First-principles data

Formula, Case, Theory, Remark, Result
O2* → 2 O* over dmpd-covered Ru(10-15) at a dmpd density of 1.2 nm⁻², "1.69 nm² cell, dmpd: 2,4-dimethylpentadienyl", harmonic transition-state theory on RPBE//rev-vdW-DF2, an adsorbed state may be short-lived; it may split as it lands, decadic logarithm of the forward rate coefficient in s⁻¹ at 200 °C 12.9; decadic logarithm of the forward rate coefficient in s⁻¹ at 300 °C 12.9; decadic logarithm of the forward rate coefficient in s⁻¹ at 400 °C 13.0
reaction Ru(tmm)(CO)3* → Ru(CH2C(CH)CH2)(CO)3* + H* on Al/Ru-terminated RuAl(110), tmm: trimethylenemethane, harmonic transition-state theory on RPBE//rev-vdW-DF2, a pose with a barely broken bond is lower, decadic logarithm of the forward rate coefficient in s⁻¹ at 200 °C 9.4; decadic logarithm of the forward rate coefficient in s⁻¹ at 300 °C 10.0; decadic logarithm of the forward rate coefficient in s⁻¹ at 400 °C 10.4
the reaction N2H4* → 2 NH2* on Mo(110) precovered with 1.1 C6H6 per nm², 1.75 nm² cell, harmonic transition-state theory on RPBE//rev-vdW-DF2, -, decadic logarithm of the forward rate coefficient in s⁻¹ at 200 °C 10.3; decadic logarithm of the forward rate coefficient in s⁻¹ at 300 °C 10.9; decadic logarithm of the forward rate coefficient in s⁻¹ at 400 °C 11.3; log10 of the backward rate constant in site⁻¹ s⁻¹ at 300 °C and unit coverages -13.6
the reaction CCCHCHCO* → CCHCHCC* + O* on Rh(100), -, harmonic transition-state theory on r2SCAN+rVV10//rev-vdW-DF2, the same calculation in rev-vdW-DF2 missed its lab check on barriers, decadic logarithm of the forward rate coefficient in s⁻¹ at 200 °C 0.0; decadic logarithm of the forward rate coefficient in s⁻¹ at 300 °C 2.2; decadic logarithm of the forward rate coefficient in s⁻¹ at 400 °C 3.8; log10 of the backward rate constant in site⁻¹ s⁻¹ at 300 °C and unit coverages 5.0
the reaction AlClF* → AlCl* + F* on Al-terminated D023-ZrAl3(110), -, harmonic transition-state theory on RPBE//rev-vdW-DF2, -, decadic logarithm of the forward rate coefficient in s⁻¹ at 200 °C 8.2; decadic logarithm of the forward rate coefficient in s⁻¹ at 300 °C 9.1; decadic logarithm of the forward rate coefficient in s⁻¹ at 400 °C 9.7; log10 of the backward rate constant in site⁻¹ s⁻¹ at 300 °C and unit coverages 11.0
the reaction Ti(CH3NCH2)* → Ti* + CH3NCH2* on Si/Ti-terminated C54-TiSi2(131) (axes a < b < c), -, harmonic transition-state theory on RPBE//rev-vdW-DF2, no saddle was found on the path, decadic logarithm of the forward rate coefficient in s⁻¹ at 200 °C 5.0; decadic logarithm of the forward rate coefficient in s⁻¹ at 300 °C 6.5; decadic logarithm of the forward rate coefficient in s⁻¹ at 400 °C 7.5; log10 of the backward rate constant in site⁻¹ s⁻¹ at 300 °C and unit coverages 12.6
elementary step Ir(C2H4)2* + * → Ir(C2H4)* + C2H4* on Ir(100), -, harmonic transition-state theory on RPBE//rev-vdW-DF2, a bond is so stretched that an adsorbate may be little more than its pieces, decadic logarithm of the forward rate coefficient in s⁻¹ at 200 °C 10.6; decadic logarithm of the forward rate coefficient in s⁻¹ at 300 °C 11.0; decadic logarithm of the forward rate coefficient in s⁻¹ at 400 °C 11.2
"decomposition SiCl3OH* → SiCl3* + OH* on MoSi2(110) (tetragonal, Mo/Si-terminated)", -, harmonic transition-state theory on r2SCAN+rVV10//rev-vdW-DF2, the same calculation in rev-vdW-DF2 missed its lab check on barriers, decadic logarithm of the forward rate coefficient in s⁻¹ at 200 °C 2.4; decadic logarithm of the forward rate coefficient in s⁻¹ at 300 °C 4.1; decadic logarithm of the forward rate coefficient in s⁻¹ at 400 °C 5.3; log10 of the backward rate constant in site⁻¹ s⁻¹ at 300 °C and unit coverages 6.5; log10 of the fraction of gas-phase collisions with the surface that lead to reaction at 300 °C -0.1